MACE-MPA-0 (machine-learned potential) gives Bi1 Li2 Nb1 O6 (R3) (-1.5% biaxial strain in the (0001) plane, other dimensions held) an energy relative to the unstrained cell of 3.919 meV/atom and a mean in-plane stress, positive in tension of -3.724 GPa.

MACE-MPA-0+D3(BJ) (machine-learned potential) predicts that Ge1 Pt3 Si2 Ti3 (P-6) (+3.38% shear strain between [1-100] and [0001]) has an energy relative to the unstrained cell of 5.863 meV/atom and a shear stress of 3.785 GPa.

DFT (PBEsol) gives thorianite (thorium(IV) oxide) (+1% biaxial strain in the (001) plane) an energy relative to the unstrained cell of 3.427 meV/atom and a mean in-plane stress, positive in tension of 4.045 GPa.

DFT (PBEsol) predicts that Mo1 Sn2 (P6222) (+1.6% biaxial strain in the (0001) plane, other dimensions held) has an energy relative to the unstrained cell of 8.988 meV/atom and a mean in-plane stress, positive in tension of 4.497 GPa.